DFT results

r2SCAN ΔSCF on r2SCAN+rVV10 geometries run on amorphous SiO2 bearing 2.1 trimethylsiloxy (OSiMe3) groups and 2.1 OH per nm², C atom (in C5H9N2, which has no bond to the surface; bonded to H and 2 N) of reacted 1,3-dimethylimidazol-2-ylidene (turned into C5H9N2 (with H from the slab, with no bond to the surface)), adsorbate coverage of 0.69 per nm² (remark: not checked against measurements; one small patch, and a learned potential made the glass; the surface is metastable, as it has a lower form; other products may be lower) finished: core-level C 1s binding-energy shift (relative to C bonded to 2 N in gaseous IMe) = 2.23 eV, initial-state part of the C 1s shift (relative to C bonded to 2 N in gaseous IMe) = 3.00 eV, final-state (screening) part of the C 1s shift (relative to C bonded to 2 N in gaseous IMe) = -0.77 eV
HSE06 ΔSCF on r2SCAN+rVV10 geometries run on hydroxylated cubic bixbyite In2O3(111) (3.4 bridging OH/nm²), C atom (in C9H24HfN3; bonded to 3 H and N; C-N 1.45 Å) of the adsorbed product of the step O-H* + Hf(NEtMe)4 → O-Hf(NEtMe)3* + HNEtMe, adsorbate coverage of 0.56 per nm² (remark: not checked against measurements; the product may have lower forms) finished: core-level C 1s binding-energy shift (relative to C bonded to 3 H and N in gaseous Hf(NEtMe)4, a mean over 4 such atoms) = -1.31 eV
PBEsol ΔSCF on r2SCAN+rVV10 geometries run on F-terminated m-HfO2(-111) (18.3 F nm⁻²), C atom (bonded to 2 O and C) of intact adsorbed CF3COOH, adsorbate coverage of 0.76 per nm² (remark: not checked against measurements; the surface is metastable, as it has a lower form; a bond of the surface opens; less sure, as electrons probably drifted into a level that the hole pulls down) finished: core-level C 1s binding-energy shift (relative to C bonded to 2 O and C in gaseous CF3COOH) = 0.19 eV
r2SCAN ΔSCF on r2SCAN+rVV10 geometries run on Ru(0001)-p(2×2)-O (θ = 1/4, hcp sites), C atom (in C7H9; bonded to H and 2 C, and to Ru of the surface; C-C 1.43 to 1.45 Å, C-surface Ru 2.23 Å; one of 3 alike) of the adsorbed product of the step Ru(EtCp)2 → Ru(EtCp)* + EtCp*, adsorbate coverage of 0.99 per nm² (remark: not checked against measurements; the product may have lower forms) finished: core-level C 1s binding-energy shift (relative to C bonded to H, 2 C and Ru in gaseous Ru(EtCp)2, the lower in binding energy of 2 such, after adding the adsorbate-free surface's work function) = -0.47 eV, initial-state part of the C 1s shift (relative to C bonded to H, 2 C and Ru in gaseous Ru(EtCp)2, the lower in binding energy of 2 such, after adding the adsorbate-free surface's work function) = 1.86 eV, final-state (screening) part of the C 1s shift (relative to C bonded to H, 2 C and Ru in gaseous Ru(EtCp)2, the lower in binding energy of 2 such, after adding the adsorbate-free surface's work function) = -2.33 eV
r2SCAN ΔSCF on HSE06 geometries run on SiO2 on 4H-SiC(1-100), C atom (bonded to 1 O at 1.52 Å and 3 Si at 1.89 to 1.93 Å; 2.1 Å from the defect's centre; 0.3 Å into the 4H-SiC from the interface) at interstitial H (charge +1; 1.3 Å into the amorphous SiO2 from the interface) in a stack (remark: atoms' shifts narrowly missed their lab check; one small model of the interface) finished: core-level C 1s binding-energy shift (relative to the same atom without the defect) = 1.17 eV
HSE06 ΔSCF on r2SCAN+rVV10 geometries run on clean β-Si3N4(10-10) surface, C atom (in CH3; bonded to 3 H, and to Si of the surface; one of 2 alike) of reacted AlMe3 (split into CH3Al (on N) and 2 × CH3 (on Si)), adsorbate coverage of 0.76 per nm² (remark: not checked against measurements; other products may be lower) finished: core-level C 1s binding-energy shift (relative to C bonded to 3 H and Al in gaseous AlMe3) = 0.68 eV
HSE06 ΔSCF on r2SCAN+rVV10 geometries run on hydroxylated α-Al2O3(0001) slab carrying 15.3 bridging OH groups per square nanometer of surface, C atom (in C4H10AlO4; bonded to 3 H and Al) of the adsorbed product of the step O-AlMe(OiPr)* + O3 → O-AlMe(OCMe2-OOOH)* (earlier: AlMe2(OiPr) monomer binds at O-H and loses Me as CH4), adsorbate coverage of 0.73 per nm² (remark: not checked against measurements; the product may have lower forms) finished: core-level C 1s binding-energy shift (relative to C bonded to 3 H and Al in gaseous AlMe2(OiPr)) = -2.27 eV
RPBE ΔSCF on r2SCAN+rVV10 geometries run on Mo(110) (clean surface), C atom (in C2H6FSi; bonded to 3 H and Si, and to Mo of the surface) of reacted SiMe3F (split into C2H6FSi (on Mo) and CH3 (on Mo)), adsorbate coverage of 0.89 per nm² (remark: not checked against measurements; other products may be lower) finished: core-level C 1s binding-energy shift (relative to C bonded to 3 H and Si in gaseous SiMe3F, after adding the adsorbate-free surface's work function) = -1.64 eV
HSE06 ΔSCF on r2SCAN+rVV10 geometries run on hydroxylated m-ZrO2(-111) slab with 4.5 bridge-bonded OH per nm² of surface, C atom (bonded to H, 2 C and Ru; one of 4 alike) of intact adsorbed tricarbonyl(1,3-cyclohexadiene)ruthenium, adsorbate coverage of 0.75 per nm² (remark: not checked against measurements) finished: core-level C 1s binding-energy shift (relative to C bonded to H, 2 C and Ru in gaseous Ru(chd)(CO)3, a mean over 4 such atoms) = -0.84 eV
HSE06 ΔSCF on r2SCAN+rVV10 geometries run on bare Si0.5Ge0.5(100), with buckled dimers (p(2×2)), C atom (bonded to 3 H and C; one of 2 alike) of intact adsorbed Ru(EtCp)2, coverage 0.82 per nm² (remark: not checked against measurements; one random arrangement of the alloy; partly dissociated, with a bond stretched by over 18%) finished: core-level C 1s binding-energy shift (relative to C bonded to 3 H and C in gaseous Ru(EtCp)2) = -0.34 eV
PBEsol ΔSCF on r2SCAN+rVV10 geometries run on amorphous Ta2O5 surface at a coverage of 4.7 OH per nm², C atom (in C2H3O2; bonded to 2 O and C) of reacted acetic acid (split into C2H3O2 (on Ta) and H (on O)), adsorbate coverage of 0.79 per nm² (remark: not checked against measurements; one small patch, and a learned potential made the glass; the surface is metastable, as it has a lower form; other products may be lower) finished: core-level C 1s binding-energy shift (relative to C bonded to 2 O and C in gaseous AcOH) = -2.08 eV
r2SCAN ΔSCF on r2SCAN+rVV10 geometries run on bare 4H-SiC(11-20), C atom (bonded to 2 C and N, and to C of the surface) of intact adsorbed aniline, coverage 0.93 per nm² (remark: not checked against measurements) finished: core-level C 1s binding-energy shift (relative to C bonded to N and 2 C in gaseous aniline) = 0.67 eV, initial-state part of the C 1s shift (relative to C bonded to N and 2 C in gaseous aniline) = 2.55 eV, final-state (screening) part of the C 1s shift (relative to C bonded to N and 2 C in gaseous aniline) = -1.88 eV